Calculated properties

Co3 Ir1 Rh4 Ti4 (P2/c); DFT (PBEsol); average distance d_avg from Ir to the 12 nearest atoms 2.604 Å; average distance d_avg from Co to the 12 nearest atoms 2.631 Å